According to rev-vdW-DF2//r²SCAN+rVV10, the reaction H* + H* → H2(g) (recombinative desorption) at neighbouring atoms of two dimers in one row (Ge-H and Ge-H) on otherwise clean Ge(001)-2×1, strained by +1.5% in its plane (2.64 nm² cell) (remark: r2SCAN+rVV10 missed its lab check on barriers) has an energy barrier of 1.30 eV and a barrier for the back reaction of the adsorbed products of 0.71 eV.